Calculated properties

According to PBEsol ΔSCF on r2SCAN+rVV10 geometries, an S atom (in CH3O3S; bonded to 3 O and C) of the adsorbed product of the step OH* + MeSO3H → O3SMe* + H2O on hydroxylated wurtzite ZnO(0001) (5.6 bridging OH/nm²) (coverage 0.92 × 10¹⁴ cm⁻²) (remark: not checked against measurements; the slab has an unscreened polarization field; the product may have lower forms) has a ΔE_B(S 2p3/2) relative to gas-phase MeSO3H (S bound to 3 O and C) of -2.41 eV.

At the r2SCAN ΔSCF on r2SCAN+rVV10 geometries level, an S atom (bonded to O and Si of the surface) of adsorbed atomic S on amorphous SiO2 surface with OH at an areal density of 4.1 nm⁻² (coverage 0.69 × 10¹⁴ cm⁻²) (remark: not checked against measurements; one small patch, and a learned potential made the glass; the surface is metastable, as it has a lower form; a bond of the surface opens) shows a ΔBE(S 2p3/2) vs. gas-phase H2S (reference S bonded to 2 H) of -0.35 eV, a S 2p3/2 BE shift, initial-state part (reference: S bonded to 2 H in gas-phase H2S) of 1.43 eV and a final-state effect on the S 2p3/2 core-electron binding energy shift from S bonded to 2 H in gaseous H2S of -1.78 eV.

According to RPBE ΔSCF on r2SCAN+rVV10 geometries, an S atom (in CHOS; bonded to C, and to 3 Ru of the surface) of reacted COS (turned into CHOS (with H from the slab, on Ru)) on Ru(0001), with a full layer of H in fcc hollows (coverage 0.99 per nm²) (remark: not checked against measurements; other products may be lower) has a chemical shift of the sulfur 2p3/2 binding energy relative to sulfur bonded to carbon in COS vapour, corrected by adding the work function of the adsorbate-free surface of -3.47 eV.

At the RPBE ΔSCF on r2SCAN+rVV10 geometries level, an S atom (in FS; bonded to F, and to Si and Co of the surface) of reacted SF4 (split into FS (on Co and Si) and 3 × F (on Si)) on clean CoSi2(111) surface with Si–Co–Si trilayer termination (coverage 0.91 × 10¹⁴ cm⁻²) (remark: not checked against measurements; other products may be lower) shows a work-function-corrected S 2p3/2 binding energy shift vs. S with 4 bonded F neighbours in SF4 vapour (Φ of the adsorbate-free surface added) of -8.82 eV.